DFT results

Task: estimate the ωB97M-V//ωB97X-D3(BJ) result for Br-atom loss on electron ionization of gaseous AlH₂Br (products: AlH₂⁺ + Br + 2 e⁻) (remark: not checked against measurements).
Answer: thermodynamic threshold (T = 0 K) 11.40 eV

Q: What does LDA on r2SCAN+rVV10 geometries give for N impurity replacing O at the 180° DW on (010) in the polar o-phase (Pca2_1) of HfO₂ (with the tetragonal pattern reversed and the polar layers in register, which is locally Pbca, charge -1, defect at (0.25, 0.75, 0.25) of the non-polar parent's cell, 3-fold O site, one defect per 53 Å² of wall) (remark: not checked against measurements; uncorrected for its images' field, which can attract the wall)?
A: The defect–wall interaction energy, with attraction counted as positive is 0.043 eV and the absolute domain-to-domain energy difference of the defect is 0.001 eV.

Q: What does GGA-PBEsol give for polar orthorhombic Hf₀.₅Zr₀.₅O₂ (space group 29) with cation-site Gd at 6.25% and compensating O vacancies on 1.56% of the O sublattice ((001) film at +1% biaxial strain, one quasi-random Hf15Zr15Gd2O63 cell, single domain, axis 1 the long one and 3 along the polarization as counted from fluorite) (remark: not checked against measurements)?
A: The elastic constant C44 is 79 GPa, the elastic constant C55 is 69 GPa and the elastic constant C66 is 102 GPa.

Task: estimate the HSE06 ΔSCF on r2SCAN+rVV10 geometries result for a Si atom (bonded to 3 H and Cl) of gaseous chlorosilane (SiH3Cl) (isolated molecule).
Answer: vacuum-referenced Si 2p3/2 core-level binding energy calibrated against one experimental peak 108.06 eV and Si 2p3/2 binding energy shift relative to Si bonded to 4 H in gas-phase SiH₄ 0.96 eV

Q: What does ωB97M-V//r2SCAN+rVV10 give for a freestanding WSe₂ monolayer with adsorbed SiF₄ (coverage 0.66 per nm², intact) (remark: not checked against measurements)?
A: The adsorption energy E_ads (negative = exothermic) is -0.26 eV.

Q: What does transition-state theory on rev-vdW-DF2//r2SCAN+rVV10 give for the reaction O-H* + MoO2Cl2 → O-MoO2Cl* + HCl at a full inhibitor layer of pyridine (bound by pyridine → pyridine*; 2.1 per nm²), less one molecule per cell, on amorphous SiO₂ film surface with an areal OH density of 4.1/nm² (1.45 nm² cell, gas at 10 Pa) (remark: not checked against measurements; one patch of a glass that a learned potential made; the slab has a lower form; with estimated vibrations)?
A: The Arrhenius activation energy referenced to the adsorbed state at 400 °C is 0.93 eV, the log10[k(400 °C)/s⁻¹] for the adsorbed precursor state reacting is 6.2, the log10 of the backward rate constant (s⁻¹) at 400 °C is 11.7 and the log10 γ (γ = reaction probability per collision) at 400 °C is -4.8.

Task: estimate the B2GP-PLYP-D3(BJ)//ωB97X-D3(BJ) result for ReO₂Cl₃ → ReO₂Cl₂ + Cl (gas phase) (remark: not checked against measurements).
Answer: bond dissociation energy D_0 2.16 eV

Q: What does r2SCAN meta-GGA give for P_Se at the (111) intrinsic stacking fault in ZnSe in #216 (charge -1)?
A: The Q_Bader(P), site nearest the fault plane is -0.91 e, the dNN(P), site closest to fault plane is 2.287 angstrom, the QTAIM charge of P at a site remote from the fault is -0.90 e and the shortest interatomic distance to P at a site far from the fault is 2.284 angstrom.